Simulation summary

With r2SCAN, we obtain for a Ga atom (bonded to 4 O at 1.80 to 1.93 Å) in amorphous In-Ga oxide (In:Ga = 1:2) (defect-free, quenched sample 4) (remark: such values missed their lab check; a learned potential made the glass) a quadrupole coupling C_Q of ⁷¹Ga of -23.3 MHz and a field-gradient asymmetry η of 0.89.
With PBEsol ΔSCF on HSE06 geometries, we obtain for an O atom (bonded to 2 Si at 1.67 to 1.68 Å with an angle of 168°; 1.7 Å from the defect's centre; 2.5 Å into the amorphous SiO2 from the Si/SiO2 interface at the channel's upper face) at interstitial H (charge +1; 1.0 Å into the amorphous SiO2 from the Si/SiO2 interface at the channel's upper face) in a stack of ZrO2/SiO2 gate stack on Si(001) (remark: atoms' shifts narrowly missed their lab check; one small model of the interface) a core-level O 1s binding-energy shift (relative to the same atom without the defect) of 0.78 eV, an initial-state part of the O 1s shift (relative to the same atom without the defect) of 0.98 eV and a final-state (screening) part of the O 1s shift (relative to the same atom without the defect) of -0.20 eV.
Calculations on an isolated 0.66 nm thick (112) slab of Nb1 P1 in I41md (non-symmetric slab, 6 layers of atoms, niobium-terminated upper face decorated with ordered nitrogen adatoms at an areal density of 3.4 nm⁻²) with RPBE on rescaled r²SCAN geometries (remark: not checked against measurements) yield an adsorption energy per N atom (against ½ N2, negative if bound, without zero-point energy) of -0.64 eV.
Calculations on substitutional Cd in diamond (C) (charge -1, spin 1/2, about C3v symmetry, nucleus: C with 4 C at 1.49 to 1.56 Å, 1.49 Å from the atom with the most spin, mean of 3 alike) with r²SCAN on HSE06 geometries (remark: in a test radical the isotropic part was over 25% off the all-electron value) yield an isotropic ¹³C hyperfine coupling a of -18.7 MHz and an axial ¹³C hyperfine coupling b (A∥ = a + 2b) of 1.08 MHz.
With HSE06-D3(BJ)//r²SCAN+rVV10 with a CCSD(T) cluster correction, we obtain for the etch step (*N)Si(OH)3 + H2O(g) → *NH + Si(OH)4(g) (H2O breaking the last Si-N back bond, with a neighbouring group of the surface as the proton's relay; once the site has reacted with 2 H2O) on β-phase Si3N4 (0001) surface functionalized with OH at 6.0 groups/nm² and NH at 6.0 groups/nm² (1.50 nm² slab model) (remark: not checked against measurements; a better way to the gas may need less; the reference surface relaxed to a lower form; the surface is metastable, as it has a lower form) a desorption energy of the gaseous product of 1.03 eV.
With r²SCAN ΔSCF on HSE06 geometries, we obtain for a Si atom (bonded to 1 N at 1.80 Å and 3 Si at 2.29 to 2.45 Å; 1.0 Å from the defect's centre; 1.3 Å into the amorphous Si4O5N2 from the interface) at an N vacancy (charge -1; 1.6 Å into the amorphous Si4O5N2 from the interface) in a stack of Si(001) with an overlayer of Si4O5N2 (remark: atoms' shifts narrowly missed their lab check; one small model of the interface; the frozen core made Si's shifts 12% too large in test molecules; includes this model's interface dipole; not converged with the cell's size) a core-level Si 2p binding-energy shift (relative to the mean line inside the Si without the defect) of 0.41 eV.
Calculations on an In substitutional on Ti in Si1 Ti1 in Pnma (chemical potentials bounded by the elemental phases or spontaneous vacancy formation, competing compounds not considered) with optB86b-vdW on r²SCAN geometries (remark: not checked against measurements) yield a solution energy (Ti-rich, In from bulk In) of 4.15 eV and a solution energy (Si-rich, In from bulk In) of 2.61 eV.
Calculations on a Nb substitutional on Ga in wurtzite GaN (charge 0, spin 1, about C3v symmetry, nucleus: N with 4 Ga at 1.94 to 1.95 Å, 4.44 Å from the atom with the most spin, mean of 6 alike) with HSE06 yield an isotropic ¹⁴N hyperfine coupling a of 0.76 MHz, an axial ¹⁴N hyperfine coupling b (A∥ = a + 2b) of 0.10 MHz, a quadrupole coupling eQVzz/h of ¹⁴N of -0.10 MHz, a field-gradient asymmetry η of 0.64, a net spin on the atom (in its Voronoi cell) of 0.003 electrons and a net p spin on the atom (in its PAW sphere) of 0.001 electrons.
With HSE06 on r²SCAN geometries, we obtain for an In atom (bonded to 6 O; to 5 O without the defect; 3.60 Å from the defect) at interstitial H (charge -1; as H on metal; nearest metals Zn at 1.7 Å, Zn at 1.9 Å, In at 2.3 Å, Ga at 2.4 Å and Zn at 3.1 Å) in amorphous multicomponent oxide with In, Ga and Zn cations in a mole ratio of 5:1:3 (remark: such values missed their lab check, which had only other elements; a learned potential made the glass; usually not the lowest form at this charge) a quadrupole coupling C_Q of ¹¹⁵In of 153 MHz.
Calculations on the reaction of Al(CH3CH(CH2)CH3)3Br* with TaBr4* to form Al(CH3CH(CH2)CH3)2Br* and Ta(CH3CH(CH2)CH3)Br4* on aluminum-terminated Al3Ta(110) with RPBE//rev-vdW-DF2 (remark: a much lower path may exist) yield an activation barrier from the separately adsorbed reactants of 2.21 eV.
With HSE06 on r²SCAN geometries, we obtain for an O atom (bonded to 1 In, 1 Ga and 1 Zn; 2.69 Å from the defect) at interstitial H (charge -1; as a hydroxyl; nearest metals Zn at 2.4 Å, In at 2.5 Å, In at 2.5 Å, Ga at 2.7 Å and Ga at 2.7 Å) in amorphous In-Ga-Zn oxide (In:Ga:Zn = 2:3:1) (remark: such values missed their lab check; a learned potential made the glass; metals trap two of the electrons, and in HSE06 such forms are almost never as stable as charge +1) a quadrupole coupling C_Q of ¹⁷O of 3.54 MHz.
With r²SCAN on HSE06 geometries, we obtain for a complex of substitutional S and the Ni interstitial in c-Si (charge +1, spin 1/2, about C1 symmetry, nucleus: Si with 4 Si at 2.35 to 2.37 Å, 4.79 Å from the atom with the most spin) (remark: the isotropic part lacks core polarization) an isotropic ²⁹Si hyperfine coupling a of -38.8 MHz and an axial ²⁹Si hyperfine coupling b (A∥ = a + 2b) of -2.54 MHz.
With r²SCAN+rVV10, we obtain for a C atom (in C2H6N; bonded to 3 H and N; one of 2 alike) of reacted SiMe2(NMe2)2 (split into C4H12NSi (on Ga and O) and C2H6N (on Ga)) on pristine (010) facet of β-phase Ga2O3 (surface coverage 0.73 nm⁻²) (remark: the surface is metastable, as it has a lower form; other products may be lower) a shortest bond length C-H of 1.09 Å, a longest bond length C-H of 1.10 Å, a bond length C-N of 1.49 Å and a height above the adsorbate-free surface's top heavy atom of 2.2 Å.
With HISS, we obtain for the Ge-Ge + 2H complex at a regular bond near the nitrided GeO2/Ge(001) interface (1.1 Å from interface 2 on the Ge side) (remark: one site in one model; one charge is only metastable; the same calculation in HSE06 missed its lab check) a transition level above valence band of Ge (+1/0) of -0.11 eV.
With rev-vdW-DF2, we obtain for the transition state for diffusion of O into the N-terminated ε-TaN(10-11) surface (Γ_O = 9.5 nm⁻² (8 atoms per cell), only the most weakly bound adatom displaced, between the most stable site 0–2.15 Å deep and the most stable site 2.15–4.3 Å deep) (remark: the layer reconstructs the surface, and other reconstructions may be lower; a whole plane shifted sideways, so it may depend on the slab's size; the saddle leads to a state with a displaced host atom) a vibrational frequency of O in the fixed host (lower of two modes across the path) of 606 cm⁻¹ and a vibrational frequency of O in the fixed host (higher of two modes across the path) of 768 cm⁻¹.
With r2SCAN, we obtain for an In substitutional on Hf in C1 Hf1 in Fm-3m (chemical potentials bounded by the elemental phases or spontaneous vacancy formation, competing compounds not considered) (remark: not checked against measurements) a solution energy (Hf-rich, In from bulk In) of 5.42 eV and a solution energy (C-rich, In from bulk In) of 3.97 eV.
With HSE06, we obtain for a complex of a Zr substitutional on Hf and a vacancy on the O sublattice in o-HfO2 in Pca21 (charge -1, spin 1/2, on the O site with 4 Hf at a mean 2.18 Å, about C1 symmetry, nucleus: O with 2 Hf at 2.01 to 2.08 Å and 1 Zr at 2.21 Å, 2.21 Å from the atom with the most spin) (remark: the electron may be partly the host's own) a net p spin on the atom (in its PAW sphere) of 0.014 electrons.
With ωB97X-D3(BJ), we obtain for the transition state of the gas-phase silylation Rh(acac)(cod) + SiH2Cl2 → Rh(SiHCl2)(cod) + Hacac (singlet path, step 2 of 2; Hacac: acetylacetone (enol), acac: acetylacetonate, cod: 1,5-cyclooctadiene) a H-O distance (bond that the reaction forms) of 1.74 Å and a H-O Mayer bond order (bond that the reaction forms) of 0.08.
Calculations on Pca2₁ HfO2 with Ca on 6.25% and W on 6.25% of the cation sites (σ = 0, one Hf28Ca2W2O64 SQS supercell, coherent polarization reversal with polar/spacer layer exchange) with PBEsol (remark: not checked against measurements; another path to the same state is lower) yield a switching barrier of 62.6 meV per formula unit.
With harmonic transition-state theory on r²SCAN+rVV10//rev-vdW-DF2, we obtain for the reaction SiH2I2* → SiH2I* + I* on Si-terminated TaSi2(10-12) precovered with 7.9 Br per nm² (1.53 nm² cell) (remark: the same calculation in rev-vdW-DF2 missed its lab check on clean surfaces' barriers; the surface itself rearranges; an adsorbed state may be short-lived; it may split as it lands; the layer has a lower arrangement that the search missed; the layer rearranges into a higher form than its reference, and a lower one may exist; may include a further rebuilding of the surface; only an estimate, as no saddle converged) a log10 of the forward rate constant in s⁻¹ (200 °C) of -17.5, a log10 of the forward rate constant in s⁻¹ (300 °C) of -12.3 and a log10 of the forward rate constant in s⁻¹ (400 °C) of -8.8.
With HISS, we obtain for a substitutional fluorine impurity (F_O) in low-density (4.75 g cm⁻³) amorphous InGaZnO4 (on the oxygen site formerly bound to gallium at 1.88 Å, zinc at 2.01 Å and indium at 2.26 and 2.45 Å) (remark: a learned potential made the glass; not checked against measurements; one site in one model; one of its charges may have a lower form; includes a lasting rearrangement of the glass) a transition level below conduction band (+1/-1) of 0.01 eV.
With rev-vdW-DF2, we obtain for Ga-for-Sn substitution in suspended single-layer SnSe with puckered (phosphorene-like) structure (remark: such values missed their lab check) a transition level above valence band (+1/-1) of 0.35 eV, a transition level below conduction band (+1/-1) of 0.66 eV and a transition level relative to the vacuum level (+1/-1) of -4.19 eV.
Calculations on the gas-phase ligand exchange SiF4 + TiCl4 → SiClF3 + TiCl3F with transition-state theory with Eckart tunneling on r²SCAN-D4//ωB97X-D3(BJ) (remark: not checked against measurements) yield a log10 of the rate constant in cm³ molecule⁻¹ s⁻¹ (100 °C, high-pressure limit) of -26.5, a log10 of the rate constant in cm³ molecule⁻¹ s⁻¹ (200 °C, high-pressure limit) of -23.8, a log10 of the rate constant in cm³ molecule⁻¹ s⁻¹ (300 °C, high-pressure limit) of -22.1 and a log10 of the rate constant in cm³ molecule⁻¹ s⁻¹ (400 °C, high-pressure limit) of -20.8.
Calculations on the transition state for diffusion of P into the Si-terminated tetragonal WSi2(112) surface (1.2 P atoms/nm², between its most stable site up to 2.15 Å deep and that 2.15 to 4.3 Å deep) with rev-vdW-DF2 (remark: the saddle leads to a state with a displaced host atom) yield a largest displacement of a host atom of 1.09 Å and a strain energy of the host lattice of 5.14 eV.